First-principles data

elementary step AlH3(N(CH3)3)(ads) → AlH2(N(CH3)3)(ads) + H(ads) on Ru(0001) bearing an O precoverage of 9.8 nm⁻², surface cell area 1.02 nm² by r2SCAN+rVV10//rev-vdW-DF2 (remark: the same calculation in rev-vdW-DF2 missed its lab check on clean surfaces' barriers; the layer rearranges into a higher form than its reference, and a lower one may exist) → transition-state destabilization relative to the clean surface, both energies referenced to the gas (positive = less stable) 1.13 eV
reaction Ir(C2H4)2(acac)* → Ir(C2H4)(acac)* + C2H4* on Ir(211) precovered with 7.7 NH per nm², 1.82 nm² cell, acac: acetylacetonate by RPBE//rev-vdW-DF2 (remark: the barrier may be far too high, as the path may not begin at the reactant's lowest pose; it binds differently on the clean surface; the clean surface's value is doubtful) → transition-state destabilization relative to the clean surface, both energies referenced to the gas (positive = less stable) 1.66 eV
Rh(CH2CHCH2)(CO)2* dissociation into Rh(CO)2* and CH2CHCH2* on Rh(211) with 7.5 preadsorbed CO per nm², surface cell area 1.07 nm² by optB88-vdW//rev-vdW-DF2 (remark: the same calculation in rev-vdW-DF2 missed its lab check on clean surfaces' barriers; the layer rearranges into a higher form than its reference, and a lower one may exist; it binds differently on the clean surface; the clean surface's value is doubtful) → transition-state destabilization relative to the clean surface, both energies referenced to the gas (positive = less stable) 2.55 eV
cleavage of SiHCl3* into SiHCl2* and Cl* on CoSi(100) with Co/Si termination and 1.9 preadsorbed EtCp per nm², surface cell area 1.56 nm² by RPBE//rev-vdW-DF2 (remark: DFT didn't follow the whole path; it binds differently on the clean surface; the clean surface's cell may differ in width) → transition-state destabilization relative to the clean surface, both energies referenced to the gas (positive = less stable) 0.66 eV
(CH3)2NNH2* → CH3N(CH2)NH2* + H* on Mo(110) already carrying 1.7 × 10¹⁴ C6H6/cm², surface cell area 1.75 nm² by r2SCAN+rVV10//rev-vdW-DF2 (remark: the same calculation in rev-vdW-DF2 missed its lab check on clean surfaces' barriers; the clean surface's cell may differ in width) → transition-state destabilization relative to the clean surface, both energies referenced to the gas (positive = less stable) 0.33 eV
surface step Si3H8* + Br* → SiH3SiH2SiH2* + HBr* on Si-terminated tetragonal WSi2(112) with 6.4 Br per nm² already adsorbed, surface cell area 1.24 nm² by r2SCAN+rVV10//rev-vdW-DF2 (remark: the same calculation in rev-vdW-DF2 missed its lab check on clean surfaces' barriers; the layer has a lower arrangement that the search missed; the barrier may be too high, as the path starts above the reactants' lowest state; the surface itself rearranges; the layer rearranges into a higher form than its reference, and a lower one may exist) → transition-state destabilization relative to the clean surface, both energies referenced to the gas (positive = less stable) 1.88 eV